Computed values

adatom of silicon on the (100)-oriented tungsten surface, lowest-energy site at a coverage of 1.2 Si/nm² / r2SCAN+rVV10 on rescaled rev-vdW-DF2 geometries (remark: the same calculation in rev-vdW-DF2 missed its lab check on pure metals) / adsorption energy (Si taken from solid Si, negative if exothermic): -2.34 eV
initially bare Ru(0001), then modified (added O: 7.9 per nm²), recoil ejection of Ru from the surface, kick along the outward normal to the Ru atom, which has 9 Ru-Ru and 2 Ru-O bonds to the surface and lies 1.16 Å below the highest atom, 0.76 nm² cell at 0 K / r2SCAN molecular dynamics (remark: this method missed its lab check on differences between elements' cohesive energies; it probably has to squeeze past another atom; from the kinematics of one elastic head-on hit from behind, so not a sputtering threshold) / minimum He ion energy to give the threshold recoil: 74.4 eV / minimum Ne ion energy to give the threshold recoil: 19.7 eV / minimum Ar ion energy to give the threshold recoil: 13.4 eV / minimum Kr ion energy to give the threshold recoil: 11.0 eV / minimum Xe ion energy to give the threshold recoil: 11.1 eV / minimum electron energy to give the threshold recoil: 369 keV
amorphous Si3N4 surface carrying 4.3 × 10¹⁴ NH2/cm² and 4.3 × 10¹⁴ NH/cm², band of the antisymmetric deformation of CH3 bonded to N (12 modes per cell) at the reacting site after the step N-H* + Hf(NMe2)4 → N-Hf(NMe2)3* + HNMe2, A_cell = 1.2 nm² / r2SCAN+rVV10 (remark: such values missed their lab check in r2SCAN+rVV10; one small patch, and a learned potential made the glass; the product may have lower forms) / harmonic wavenumber (intensity-weighted mean): 1472 cm-1 / harmonic wavenumber with D in place of H: 1063 cm-1
amorphous oxide with a metal composition of In:Ga:Zn = 2:3:1, Ga atom (with a share of the trapped electrons; neighbours O at 1.82, 1.87 and 1.99 Å; nearest metal In at 2.71 Å; 1.54 Å from the defect) at an O vacancy (charge 0; the missing O was bonded to 2 In and 1 Ga; nearest metals Ga at 1.5 Å, In at 1.7 Å, In at 2.5 Å, Ga at 2.8 Å and Zn at 3.1 Å) / r²SCAN (remark: a learned potential made the glass) / gain of s electrons in the atom's sphere (relative to the same atom without the defect): 0.06